First-principles data

Ti2RhN (space group R-3m) by r2SCAN => plasma frequency 4.53 eV, rms Fermi velocity 3.25 ×10⁵ m/s, resistivity times mean free path 8.69 ×10⁻¹⁶ Ω m², lowest plasma frequency 3.16 eV, highest plasma frequency 5.08 eV, resistivity times mean free path along best axis 6.93 ×10⁻¹⁶ Ω m²
Mg3Zn3Ga8 (space group Immm, no. 71) by r2SCAN => plasma frequency 6.34 eV, rms Fermi velocity 9.35 ×10⁵ m/s, resistivity times mean free path 12.1 ×10⁻¹⁶ Ω m², lowest plasma frequency 5.80 eV, highest plasma frequency 6.90 eV, resistivity times mean free path along best axis 10.7 ×10⁻¹⁶ Ω m²
ScPd2 (space group C2/m, no. 12) by r2SCAN => plasma frequency 4.18 eV, rms Fermi velocity 5.11 ×10⁵ m/s, resistivity times mean free path 15.7 ×10⁻¹⁶ Ω m², lowest plasma frequency 3.92 eV, highest plasma frequency 4.60 eV, resistivity times mean free path along best axis 13.2 ×10⁻¹⁶ Ω m²
IrIn5 (space group Pmma, no. 51) by r2SCAN => plasma frequency 4.72 eV, rms Fermi velocity 7.68 ×10⁵ m/s, resistivity times mean free path 17.8 ×10⁻¹⁶ Ω m², lowest plasma frequency 3.56 eV, highest plasma frequency 5.42 eV, resistivity times mean free path along best axis 13.7 ×10⁻¹⁶ Ω m²
Ba3Pt4Ga4 (space group Cmcm) by r2SCAN => plasma frequency 2.79 eV, rms Fermi velocity 4.16 ×10⁵ m/s, resistivity times mean free path 28.5 ×10⁻¹⁶ Ω m², lowest plasma frequency 2.31 eV, highest plasma frequency 3.21 eV, resistivity times mean free path along best axis 23.7 ×10⁻¹⁶ Ω m²
Zr6Fe7Al16 (space group Fm-3m, no. 225) by r2SCAN => plasma frequency 2.04 eV, rms Fermi velocity 2.33 ×10⁵ m/s, resistivity times mean free path 29.6 ×10⁻¹⁶ Ω m², spin polarisation of current 16 %
MgPd12In3 (space group P4/mmm, no. 123) by r2SCAN => plasma frequency 4.47 eV, rms Fermi velocity 3.98 ×10⁵ m/s, resistivity times mean free path 11.8 ×10⁻¹⁶ Ω m², lowest plasma frequency 3.80 eV, highest plasma frequency 4.76 eV, resistivity times mean free path along best axis 10.4 ×10⁻¹⁶ Ω m²
Sc3Mg3CuGe2 (space group P-62m, no. 189) by r2SCAN => plasma frequency 1.80 eV, rms Fermi velocity 2.99 ×10⁵ m/s, resistivity times mean free path 51.7 ×10⁻¹⁶ Ω m², lowest plasma frequency 1.36 eV, highest plasma frequency 2.47 eV, resistivity times mean free path along best axis 32.4 ×10⁻¹⁶ Ω m²
Zr4NiSi (space group I422) by r2SCAN => plasma frequency 2.93 eV, rms Fermi velocity 2.58 ×10⁵ m/s, resistivity times mean free path 15.8 ×10⁻¹⁶ Ω m², lowest plasma frequency 2.74 eV, highest plasma frequency 3.28 eV, resistivity times mean free path along best axis 14.0 ×10⁻¹⁶ Ω m²
Sc5Rh2 (space group C2/c) by r2SCAN => plasma frequency 1.55 eV, rms Fermi velocity 1.35 ×10⁵ m/s, resistivity times mean free path 31.1 ×10⁻¹⁶ Ω m², lowest plasma frequency 1.31 eV, highest plasma frequency 1.78 eV, resistivity times mean free path along best axis 25.3 ×10⁻¹⁶ Ω m²
Pt3O4 (space group Pm-3n, no. 223) by r2SCAN => plasma frequency 3.36 eV, rms Fermi velocity 3.01 ×10⁵ m/s, resistivity times mean free path 16.6 ×10⁻¹⁶ Ω m²
SrPd2AlSn (space group P4/nmm, no. 129) by r2SCAN => plasma frequency 4.87 eV, rms Fermi velocity 5.75 ×10⁵ m/s, resistivity times mean free path 12.7 ×10⁻¹⁶ Ω m², lowest plasma frequency 4.14 eV, highest plasma frequency 5.20 eV, resistivity times mean free path along best axis 10.8 ×10⁻¹⁶ Ω m²